Measurements on Fe0.5Ni0.5 (alloy, Fm-3m) find an ordered moment of 2.54 μB (single crystal, for Fe, 300 K, disordered, neutron scattering). DFT-PBEsol gives cubic FeNi (space group No. 227) a density of states within about 0.4 eV of the Fermi level of 1.117 states/eV per atom, a spin polarisation near the Fermi level of -46.40 %, a largest spin moment on one atom of 2.473 μB and an energy relative to the R-3m order of 11.60 meV/atom. DFT (LDA) predicts that hexagonal bismuth (Bi) (space group No. 194) has a density of states within about 0.4 eV of the Fermi level of 0.612 states/eV per atom, an energy relative to the R-3m structure of 111.5 meV/atom, a Drude plasma energy (mean over directions) of 9.403 eV, a Drude plasma energy (in the basal plane) of 9.537 eV, a Drude plasma energy (along c) of 9.131 eV and a resistivity times mean free path, ρλ (mean over directions) of 7.473 10⁻¹⁶ Ω m². DFT (LDA) predicts that trigonal NbTiHfN3 (space group No. 164) (-3% [0001] uniaxial strain) has a density of states within about 0.4 eV of the Fermi level of 0.387 states/eV per atom. DFT-PBEsol predicts that C5Si7 (space group P3m1) (+5.4% shear strain between [1-100] and [0001]) has a density of states within about 0.4 eV of the Fermi level of 0.182 states/eV per atom, an energy relative to the unstrained cell of 9.724 meV/atom and a shear stress of 4.882 GPa. DFT-PBE predicts that cubic Mn2ZnSe4 (space group No. 227) has a density of states within about 0.4 eV of the Fermi level of 0.445 states/eV per atom, a spin polarisation near the Fermi level of 60.41 % and a largest spin moment on one atom of 3.767 μB. revPBE predicts that trigonal V4TaHfN6 (space group No. 156) (-0.8% isotropic strain within the (10-10) plane) has a density of states within about 0.4 eV of the Fermi level of 0.712 states/eV per atom. WC predicts that monoclinic Cr2Cs6O5 (space group No. 8) has a density of states within about 0.4 eV of the Fermi level of 0.353 states/eV per atom, a spin polarisation near the Fermi level of 27.23 % and a largest spin moment on one atom of 2.088 μB. DFT-r2SCAN gives monoclinic Al4W (space group No. 8) (-0.5% [001] uniaxial strain) a density of states within about 0.4 eV of the Fermi level of 0.258 states/eV per atom.